PET-OMat-S (machine-learned potential) gives BrFe2Sb (space group #166) an elastic stiffness coefficient c11 of 51.97 GPa, an elastic stiffness coefficient c12 of 83.72 GPa, an elastic stiffness coefficient c13 of 27.42 GPa, an elastic stiffness coefficient c33 of 60.93 GPa and an elastic stiffness coefficient c44 of -7.76 GPa.

GGA-PBEsol gives BaCsI3 (space group #221) (in the CsPbI3 lattice) an elastic stiffness coefficient c11 of 67.52 GPa, an elastic stiffness coefficient c12 of 6.66 GPa and an elastic stiffness coefficient c44 of 0.21 GPa.

SevenNet-l3i5 (machine-learned potential) predicts that Ga2InLaS6 (space group #123) (remark: doubtful: it relaxed to a cell whose proportions differ from the given one's by over 8%) has an elastic stiffness coefficient c11 of 36.70 GPa, an elastic stiffness coefficient c12 of 87.14 GPa, an elastic stiffness coefficient c13 of 56.07 GPa, an elastic stiffness coefficient c33 of 84.17 GPa and an elastic stiffness coefficient c44 of -17.69 GPa.

MACE-MPA-0 (machine-learned potential) gives AsBrCd2 (space group #166) an elastic stiffness coefficient c11 of 56.90 GPa, an elastic stiffness coefficient c12 of 36.62 GPa, an elastic stiffness coefficient c13 of 26.67 GPa, an elastic stiffness coefficient c33 of 63.62 GPa and an elastic stiffness coefficient c44 of 3.17 GPa.

PET-OMat-S (machine-learned potential) gives GeNi (space group #221) an elastic stiffness coefficient c11 of 140.6 GPa, an elastic stiffness coefficient c12 of 124.9 GPa and an elastic stiffness coefficient c44 of -3.42 GPa.

CHGNet 0.3.0 (machine-learned potential) predicts that CoMo (space group #221) (remark: doubtful: the cell is unstable against strain in DFT) has an elastic stiffness coefficient c11 of 121.6 GPa, an elastic stiffness coefficient c12 of 234.0 GPa and an elastic stiffness coefficient c44 of 48.14 GPa.

EAM (force field) gives Ag2AuTi (space group #123) an elastic stiffness coefficient c11 of 119.8 GPa, an elastic stiffness coefficient c12 of 138.2 GPa, an elastic stiffness coefficient c13 of 119.1 GPa, an elastic stiffness coefficient c33 of 127.3 GPa and an elastic stiffness coefficient c44 of 55.30 GPa.

MACE-MPA-0 (machine-learned potential) gives CoRu (space group Pm-3m) (on the lattice of CoFe) an elastic stiffness coefficient c11 of 309.2 GPa, an elastic stiffness coefficient c12 of 341.7 GPa and an elastic stiffness coefficient c44 of 243.6 GPa.